HSE06 gives ZrTi3B4 (Pmm2) (remark: doubtful: it includes the strain energy of another functional's geometry) an E_form of -0.9 eV/atom.
MS-PBEl predicts that tetragonal ScZrP (P4/nmm) has an E_form of -1.0 eV/atom.
HSE06 gives hexagonal TiNbAlC (P6_3mc) (remark: doubtful: it includes the strain energy of another functional's geometry) an E_form of -0.8 eV/atom.
HSE06 gives orthorhombic RuMo2Al (Ama2) (remark: doubtful: it includes the strain energy of another functional's geometry) an E_form of -0.2 eV/atom.
SevenNet-l3i5 (machine-learned potential) gives rhombohedral In7NSb6 (R3m) an E_form of 0.1 eV/atom.
r2SCAN+rVV10 predicts that orthorhombic ZrTiSi2 (Amm2) has an E_form of -0.9 eV/atom.
r2SCAN predicts that Rh4Sn3Pb5 (P-43m) has an E_form of -0.2 eV/atom.
HSE06 predicts that trigonal GaB2NAs2 (P3m1) (remark: doubtful: it includes the strain energy of another functional's geometry) has an E_form of -0.3 eV/atom.
r2SCAN gives orthorhombic HfNbGe2 (Imm2) an E_form of -0.2 eV/atom.
PBEsol predicts that cubic ScNbRh4 (F-43m) has an E_form of -0.4 eV/atom.
rMS-RPBEl predicts that rhombohedral NbMo3S8 (R3m) (remark: doubtful: it includes the strain energy of another functional's geometry) has an E_form of -0.8 eV/atom.
r2SCAN+D3(BJ)+SOC predicts that Ga2Al2PAs3 (R3m) (remark: doubtful: it includes the strain energy of another functional's geometry) has an E_form of -0.5 eV/atom.
r2SCAN gives trigonal RbLiCdS2 (P3m1) an E_form of -1.2 eV/atom.
optB86b-vdW predicts that tetragonal Mg3Ti4Al (P4/mmm) has an E_form of 0.1 eV/atom.
PBEsol gives cubic MgNbCu4 (F-43m) an E_form of 0.1 eV/atom.
r2SCAN gives monoclinic ZnSnO3 (zinc metastannate) (C2/m) an E_form of -1.7 eV/atom.
PBEsol predicts that tetragonal Hf2Sn2O (P4/mmm) has an E_form of -0.8 eV/atom.
PBEsol gives rhombohedral BeCu4S4Te (R3m) an E_form of -0.3 eV/atom.
PET-MAD-S 1.6 (machine-learned potential) gives triclinic Cs2KLa3Te5Se (P1) an E_form of -1.8 eV/atom.
RPA@r2SCAN predicts that tetragonal RhNiSi2 (P4mm) has an E_form of -0.5 eV/atom.
PBEsol predicts that ZrTaB4 (Immm) has an E_form of -0.9 eV/atom.
r2SCAN gives Hg2SSe (Pmc21) an E_form of -0.2 eV/atom.
LDA gives tetragonal CsKNa2Se2 (P4mm) (remark: doubtful: it includes the strain energy of another functional's geometry) an E_form of -1.1 eV/atom.
HSE06 gives monoclinic Ba3Pd3Zn3Ga2Si (Cm) an E_form of -0.6 eV/atom.